Formula, Space group, Functional, Remark, Net moment [μB per atom]
NbCoGe, "Pnma, no. 62", r²SCAN, the magnetic order is undecided, 0.00
LaAgPd₅ThS₈, "Pmmm, no. 47", r²SCAN, -, 0.00
Be3B7N7Te3, P-3, r²SCAN, -, 0.00
Ir₂SnTe, "Pmmn, no. 59", r²SCAN, -, 0.00